First-principles data

Within optB88-vdW//r2SCAN+rVV10, the reaction C3H7Cl2Si* + H2O → C3H8Cl2Si + OH* at a full inhibitor layer of trichloro(propyl)silane (bound by Si(nPr)Cl3 → SiC3H7Cl2* + Cl*; 2.0 per nm²) on bare Cu(111) (1.48 nm² cell) (remark: r2SCAN+rVV10 missed its lab check on layers' densities and losses; includes a rearrangement of the surface) is found to have a transition-state energy relative to the adsorbed state of 1.24 eV.
Within ωB97M-V//r2SCAN+rVV10, the reaction O-SiPh(OMe)2* + H2O → O-SiPh(OH)(OMe)* + MeOH (co-reactant's ligand exchange; following O-H* + SiPh(OMe)3 → O-SiPh(OMe)2* + MeOH; the grafted Si is bonded to one O of the surface) on a-SiO2 with 4.1 OH/nm² (surface cell area 1.45 nm²) (remark: r2SCAN+rVV10 missed its lab check on barriers; a higher saddle may lie on the way; one patch of a glass that a learned potential made) is found to have a forward reaction barrier from the adsorbed state of 1.24 eV, a transition-state energy relative to the separated reactants of 0.66 eV and a reverse activation energy from the adsorbed products of 0.84 eV.
Within r2SCAN+rVV10, the reaction O-H* + MoO2Cl2 → O-MoO2Cl* + HCl (first ligand exchange) on hydroxylated ZrO2 (monoclinic) (001), 7.5 bridging OH/nm^2 (surface cell area 1.07 nm²) (remark: this method missed its lab check on barriers) is found to have a forward reaction barrier from the adsorbed state of 1.76 eV, a transition-state energy relative to the separated reactants of -0.31 eV and an E_a,rev (from an intermediate) of 1.46 eV.
The reaction benzotriazole → C6H4N3* + H* (by N-H scission) on a-HfO2 (6.7 OH/nm²) (1.19 nm² surface unit cell) was studied in optB88-vdW//r2SCAN+rVV10 (remark: r2SCAN+rVV10 missed its lab check on barriers; one patch of a glass that a learned potential made), where its transition-state energy relative to the adsorbed state equals 0.17 eV and its transition-state energy relative to the separated reactants equals -1.45 eV.
The reaction H* + H* → H2(g) (recombinative desorption) at facing atoms of two dimer rows (Ge-H and Ge-H) on otherwise uncovered silicon (001) surface with 2×1 periodicity (surface cell area 2.36 nm²) was studied in r2SCAN+rVV10 (remark: this method missed its lab check on barriers; a bare dimer is flat rather than buckled in some state; a state with two lone dangling bonds may have a lower, spin-polarized form), where its forward reaction barrier, E_a,fwd equals 1.97 eV and its reverse activation energy from the adsorbed products equals 0.36 eV.
The reaction SiMe3(NMe2) → SiC4H12N* + CH3* (SiMe3(NMe2) = (dimethylamino)trimethylsilane) on bare WC(0001), ending in W (0.88 nm² surface unit cell) was studied in rev-vdW-DF2//r2SCAN+rVV10 (remark: r2SCAN+rVV10 missed its lab check on barriers; a lower, reacted state exists), where its transition-state energy relative to the adsorbed state equals 0.58 eV.
The etch step (*N)SiF3 + HF(g) + HF(g) → *NH + HF(g) + SiF4(g) (HF breaking the last Si-N back bond, with a second HF as the proton's relay; once the site has reacted with 2 HF) on amorphous Si3N4 with 4.3 × 10¹⁴ F/cm² and 4.3 × 10¹⁴ NH/cm² (initial d(Si-F) = 1.57, 1.57, 1.58 Å and d(Si-N) = 1.68 Å at the reacting Si, 1.68 Å bond broken, cell area 1.16 nm²) was studied in RPBE//r2SCAN+rVV10 (remark: r2SCAN+rVV10 missed its lab check on barriers; a higher saddle may lie on the way; a lower adsorbed state, with the proton already passed, may exist; its edge-sharing tetrahedra may be unusually reactive; one patch of a glass that a learned potential made; one site of one small amorphous model; the reference surface relaxed to a lower form; the surface is metastable, as it has a lower form), where its ΔE‡ relative to the adsorbed reactants equals 1.21 eV.
The reaction Si-H* + SiH3Cl → Si-SiH2Cl* + H2 on hydrogen-terminated silicon (110) surface with one H atom on each topmost Si (1.25 nm² surface unit cell) was studied in rev-vdW-DF2//r2SCAN+rVV10 (remark: r2SCAN+rVV10 missed its lab check on barriers), where its transition-state energy relative to the adsorbed state equals 2.09 eV and its transition-state energy relative to the separated reactants equals 1.88 eV.
Within rev-vdW-DF2//r2SCAN+rVV10, the reaction SiHCl3(g) → SiHCl2* + Cl* (dissociative adsorption) at the two atoms of one dimer (bare Si and bare Si) on (001)-(2×1) surface of Si0.75Ge0.25 strained to silicon (−1.0%), hydrogen-terminated away from the reaction site (surface cell area 2.36 nm²) (remark: r2SCAN+rVV10 missed its lab check on barriers; one random arrangement of the alloy) is found to have a forward reaction barrier from the adsorbed state of 0.21 eV, a transition-state energy relative to the separated reactants of -0.14 eV, a reverse barrier of 2.08 eV and an overall barrier height, largest energy difference between any state and a later, higher one of 0.21 eV.
Within rev-vdW-DF2//r2SCAN+rVV10, the reaction [C4H9O3P]H* + Ru(EtCp)2 → [C4H9O3P]Ru(EtCp)* + EtCpH (Ru(EtCp)2 = bis(ethylcyclopentadienyl)ruthenium) at a full inhibitor layer of butylphosphonic acid (bound by BuPO3H2 → PC4H10O3* + ½ H2; 5.6 per nm²) on bare (100) face of TiN (1.78 nm² surface unit cell) (remark: not checked against measurements; from a constrained structure, not a true saddle; its electronic state is in doubt) is found to have a transition-state energy relative to the adsorbed state of 9.50 eV.
Within r2SCAN+rVV10, the reaction [C4H9S]* + Mo(PhEt)2 → [C4H9S]Mo(PhEt)* + PhEt (Mo(PhEt)2 = bis(ethylbenzene)molybdenum) at a full inhibitor layer of butanethiol (bound by BuSH → C4H9S* + ½ H2; 5.9 per nm²), less one molecule per cell, on bare Mo(110) (1.54 nm² cell) (remark: not checked against measurements; from a constrained structure, not a true saddle; its electronic state is in doubt) is found to have a transition-state energy relative to the adsorbed state of 5.59 eV.
Within HSE06-D3(BJ)//r2SCAN+rVV10, the reaction N-H* + Mo(NtBu)2(NMe2)2 → N-Mo(NtBu)(NHtBu)(NMe2)2* (Mo(NtBu)2(NMe2)2 = bis(tert-butylimido)bis(dimethylamido)molybdenum) on AlN(0001) with 0.75 ML NH2 + 0.25 ML NH3 on the surface Al atoms (1.00 nm² surface unit cell) (remark: r2SCAN+rVV10 missed its lab check on barriers; a lower path may exist; crowded by its periodic images; the polar slab has an unscreened field; the saddle may be that of another motion) is found to have a transition-state energy relative to the adsorbed state of 2.20 eV and a transition-state energy relative to the separated reactants of 1.18 eV.
Within RPBE//r2SCAN+rVV10, the reaction N2H4(g) → NH2* + NH2* (dissociative adsorption; NH2 goes to the Ga atom and NH2 to the N atom) at two top atoms that surface each other across a trough (bare Ga and bare N) on clean GaN(10-10) (1.32 nm² cell) (remark: r2SCAN+rVV10 missed its lab check on barriers) is found to have a forward reaction barrier from the adsorbed state of 2.24 eV, a transition-state energy relative to the separated reactants of 1.02 eV and a reverse barrier of 1.88 eV.
The reaction C2H6ClOSi* + H* → C2H7ClOSi at a full inhibitor layer of dichlorodimethylsilane (bound by SiMe2Cl2 + H* → SiC2H6Cl* + HCl; 3.6 per nm²) on a-Al2O3 (7.2 OH/nm²) (1.11 nm² surface unit cell) was studied in optB88-vdW//r2SCAN+rVV10 (remark: r2SCAN+rVV10 missed its lab check on layers' densities and losses; one patch of a glass that a learned potential made; the slab has a lower form), where its activation energy (E_act) equals 0.62 eV, its ΔE_r (products adsorbed on the surface) equals 0.51 eV, its reaction energy after desorption of the gaseous product equals 1.38 eV and its desorption energy E_des of the gas-phase product equals 0.87 eV.
Within RPBE//r2SCAN+rVV10, the reaction PH3(g) → PH2* + H* (dissociative adsorption) at neighbouring atoms of two dimers in one row (bare Ge and bare Ge) on bare Ge(001)-2×1 surface (surface cell area 2.56 nm²) (remark: r2SCAN+rVV10 missed its lab check on barriers) is found to have a forward reaction barrier from the adsorbed state of 0.67 eV, a transition-state energy relative to the separated reactants of 0.27 eV and a reverse barrier of 0.89 eV.
The reaction C2H2(g) → C2H2* (addition to dangling bonds; one C atom bonds to the bare site) at a bare Si atom on otherwise H-passivated 4H-SiC(0001) (H adsorbed on a neighbouring Si atom, 0.98 nm² slab cell) was studied in rev-vdW-DF2//r2SCAN+rVV10 (remark: r2SCAN+rVV10 missed its lab check on barriers), where its forward reaction barrier from the adsorbed state equals 0.05 eV, its transition-state energy relative to the separated reactants equals -0.11 eV, its reverse barrier equals 1.02 eV and its overall barrier height, largest energy difference between any state and a later, higher one equals 0.05 eV.
The reaction Ru(tmm)(CO)3 → Ru(tmm)(CO)2* + CO* (Ru(tmm)(CO)3 = tricarbonyl(trimethylenemethane)ruthenium) on bare W(110) (1.13 nm² cell) was studied in RPBE//r2SCAN+rVV10 (remark: r2SCAN+rVV10 missed its lab check on barriers; the adsorbed molecule has a nearly broken bond), where its transition-state energy relative to the adsorbed state equals 0.38 eV.